With the Bethe-Salpeter equation (on r²SCAN's bands), we obtain for Na8CdPdSc4O12 (P-1) a binding energy of the lowest singlet exciton by the Bethe-Salpeter equation of 2.276 eV, a height of the lowest singlet exciton above the lowest triplet of 433.3 meV, a separation of the lowest singlet from the first that isn't dark of 1501 meV and a height of the first bright exciton above the lowest singlet of 2144 meV.
With the Bethe-Salpeter equation (on r²SCAN's bands), we obtain for monoclinic BNH (Cm) a binding energy of the lowest singlet exciton by the Bethe-Salpeter equation of 1.179 eV, a height of the first bright exciton above the lowest singlet of 0.000 meV, a separation of the lowest singlet from the first that isn't dark of 0.000 meV, a total oscillator strength of the first bright exciton of 9.47 per nm³, a best-polarised oscillator strength of the first bright exciton of 28.4 per nm³ and a height of the lowest singlet exciton above the lowest triplet of 148.4 meV.
Calculations on orthorhombic KNb3O8 (Cmcm) (gap: G0W0) with the Bethe-Salpeter equation (on r²SCAN's bands) yield a binding energy of the lowest singlet exciton by the Bethe-Salpeter equation of 0.863 eV, a height of the first bright exciton above the lowest singlet of 336 meV, a separation of the lowest singlet from the first that isn't dark of 151 meV, a total oscillator strength of the first bright exciton of 1.46 per nm³, a best-polarised oscillator strength of the first bright exciton of 4.4 per nm³ and a height of the lowest singlet exciton above the lowest triplet of 38.6 meV.
With the Bethe-Salpeter equation (on r²SCAN's bands), we obtain for monoclinic BaGeSe2 (Cc) a binding energy of the lowest singlet exciton by the Bethe-Salpeter equation of 0.187 eV, a height of the first bright exciton above the lowest singlet of 0.000 meV, a separation of the lowest singlet from the first that isn't dark of 0.000 meV and a height of the lowest singlet exciton above the lowest triplet of 178.2 meV.
With the Bethe-Salpeter equation (on r²SCAN's bands), we obtain for SiO(SeO3) (Pnma) (gap: G0W0) a binding energy of the lowest singlet exciton by the Bethe-Salpeter equation of 2.187 eV, a height of the first bright exciton above the lowest singlet of 81 meV, a separation of the lowest singlet from the first that isn't dark of 81 meV, a total oscillator strength of the first bright exciton of 0.76 per nm³, a best-polarised oscillator strength of the first bright exciton of 2.3 per nm³ and a height of the lowest singlet exciton above the lowest triplet of 774.4 meV.
With the Bethe-Salpeter equation (on r²SCAN's bands), we obtain for SnF3 (P42/mcm) a binding energy of the lowest singlet exciton by the Bethe-Salpeter equation of 0.593 eV and a separation of the lowest singlet from the first that isn't dark of 281 meV.
Calculations on α-TeO2 (P41212) with the Bethe-Salpeter equation (on r²SCAN's bands) yield a binding energy of the lowest singlet exciton by the Bethe-Salpeter equation of 0.500 eV, a height of the first bright exciton above the lowest singlet of 134 meV, a separation of the lowest singlet from the first that isn't dark of 134 meV, a total oscillator strength of the first bright exciton of 0.52 per nm³, a best-polarised oscillator strength of the first bright exciton of 0.8 per nm³ and a height of the lowest singlet exciton above the lowest triplet of 251.0 meV.
With the Bethe-Salpeter equation (on r²SCAN's bands), we obtain for NaBa2WO4N (P4mm) a binding energy of the lowest singlet exciton by the Bethe-Salpeter equation of 0.282 eV, a height of the lowest singlet exciton above the lowest triplet of 5.1 meV and a separation of the lowest singlet from the first that isn't dark of 0.000 meV.
Calculations on tetragonal PH4Br (P4/nmm) with the Bethe-Salpeter equation (on r²SCAN's bands) yield a binding energy of the lowest singlet exciton by the Bethe-Salpeter equation of 0.561 eV, a separation of the lowest singlet from the first that isn't dark of 0.000 meV and a height of the lowest singlet exciton above the lowest triplet of 150.6 meV.
With the Bethe-Salpeter equation (on r²SCAN's bands), we obtain for CsHgSb (Cmcm) a binding energy of the lowest singlet exciton by the Bethe-Salpeter equation of 0.140 eV and a separation of the lowest singlet from the first that isn't dark of 0.000 meV.
Calculations on orthorhombic SrPbNdCoTi2O9 (Ima2) with the Bethe-Salpeter equation (on r²SCAN's bands) yield a binding energy of the lowest singlet exciton by the Bethe-Salpeter equation of 0.675 eV, a height of the lowest singlet exciton above the lowest triplet of 487.7 meV and a separation of the lowest singlet from the first that isn't dark of 548 meV.
With the Bethe-Salpeter equation (on r²SCAN's bands), we obtain for rhombohedral Li3Sr2InO4 (R3m) (gap: G0W0) a binding energy of the lowest singlet exciton by the Bethe-Salpeter equation of 0.389 eV, a separation of the first bright exciton from the lowest singlet of 0.000 meV, a separation of the lowest singlet from the first that isn't dark of 0.000 meV, a total oscillator strength of the first bright exciton of 4.09 per nm³, a best-polarised oscillator strength of the first bright exciton of 6.1 per nm³ and a height of the lowest singlet exciton above the lowest triplet of 191.9 meV.